Simulation summary

Crystal & Symmetry & Theory & Calculated band gap [eV] \\
\hline
rhombohedral Ag3RhLi4 & R-3m & HSE06 & 0.00 \\